First-principles data

We ran PBEsol on BaSrAl2Si2 in Pmm2 and found that its logarithmically averaged phonon energy ħω_log is 11.6 meV, its clean-limit London penetration depth is 78 nm, its clean-limit coherence length is 67 nm, its spread of SC gap Δ(k) over the FS is 54 % and its twice the first moment of the Eliashberg function α²F(ω) is 205 meV². When BaSr2Au in R-3m is calculated with PBEsol, the logarithmically averaged phonon energy ħω_log is 5.0 meV and the twice the first moment of the Eliashberg function α²F(ω) is 16 meV². When RuZn3 in Pm-3m is calculated with PBEsol, the logarithmically averaged phonon energy ħω_log is 12.5 meV, the clean-limit London penetration depth is 48 nm, the clean-limit coherence length is 3834 nm and the twice the first moment of the Eliashberg function α²F(ω) is 78 meV². When SrSn5 in Immm is calculated with PBEsol, the logarithmically averaged phonon energy ħω_log is 7.1 meV, the clean-limit London penetration depth is 43 nm, the clean-limit coherence length is 308 nm, the spread of SC gap Δ(k) over the FS is 34 % and the twice the first moment of the Eliashberg function α²F(ω) is 65 meV². When TaVOs in P3m1 is calculated with PBEsol, the logarithmically averaged phonon energy ħω_log is 22.5 meV and the twice the first moment of the Eliashberg function α²F(ω) is 159 meV². We ran PBEsol on La4PtZn in Pmn2_1 and found that its logarithmically averaged phonon energy ħω_log is 6.0 meV, its clean-limit London penetration depth is 118 nm, its clean-limit coherence length is 28 nm, its spread of SC gap Δ(k) over the FS is 12 % and its twice the first moment of the Eliashberg function α²F(ω) is 68 meV². When La3NiPd4 in P-6 is calculated with PBEsol, the logarithmically averaged phonon energy ħω_log is 10.0 meV and the twice the first moment of the Eliashberg function α²F(ω) is 41 meV². When CaPd3 in Pm-3m is calculated with PBEsol, the logarithmically averaged phonon energy ħω_log is 10.6 meV and the twice the first moment of the Eliashberg function α²F(ω) is 38 meV². When PbThTe in I4/mmm is calculated with PBEsol, the logarithmically averaged phonon energy ħω_log is 4.1 meV and the twice the first moment of the Eliashberg function α²F(ω) is 23 meV². We ran PBEsol on SrNiN in P4_2/mmc and found that its logarithmically averaged phonon energy ħω_log is 27.0 meV and its twice the first moment of the Eliashberg function α²F(ω) is 135 meV². We ran PBEsol on ThHfSn in P4/nmm and found that its logarithmically averaged phonon energy ħω_log is 8.7 meV and its twice the first moment of the Eliashberg function α²F(ω) is 35 meV². When LaPtIn in P-62m is calculated with PBEsol, the logarithmically averaged phonon energy ħω_log is 10.2 meV, the clean-limit London penetration depth is 75 nm, the clean-limit coherence length is 633 nm and the twice the first moment of the Eliashberg function α²F(ω) is 64 meV². We ran PBEsol on LiPbSn2 in P4/mmm and found that its logarithmically averaged phonon energy ħω_log is 7.4 meV, its clean-limit London penetration depth is 35 nm, its clean-limit coherence length is 274 nm, its spread of SC gap Δ(k) over the FS is 39 % and its twice the first moment of the Eliashberg function α²F(ω) is 79 meV². We ran PBEsol on TiNbC2 in R-3m and found that its logarithmically averaged phonon energy ħω_log is 39.3 meV, its clean-limit London penetration depth is 42 nm, its clean-limit coherence length is 198 nm, its spread of SC gap Δ(k) over the FS is 34 % and its twice the first moment of the Eliashberg function α²F(ω) is 1286 meV². When Ba2BeSi3 in Imm2 is calculated with PBEsol, the logarithmically averaged phonon energy ħω_log is 15.9 meV, the clean-limit London penetration depth is 76 nm, the clean-limit coherence length is 1002 nm and the twice the first moment of the Eliashberg function α²F(ω) is 203 meV². When ScAl7 in Fm-3m is calculated with PBEsol, the logarithmically averaged phonon energy ħω_log is 22.6 meV, the clean-limit London penetration depth is 34 nm, the clean-limit coherence length is 274 nm, the spread of SC gap Δ(k) over the FS is 32 % and the twice the first moment of the Eliashberg function α²F(ω) is 382 meV².